{"compound": "CaNbRh2", "space_group": "P4/mmm", "system": "(110) surface, 11.1 Å film", "method": "r²SCAN+D3(BJ)", "near-Fermi-level density of states (DOS, window half-width ≈ 0.2 eV) [states/eV per atom]": 0.674}
{"compound": "L12 VRh3", "system": "Na substitutional on vanadium, substituted fraction x = 1/8", "method": "HSEsol", "near-Fermi-level density of states (DOS, window half-width ≈ 0.4 eV) [states/eV per atom]": 0.484}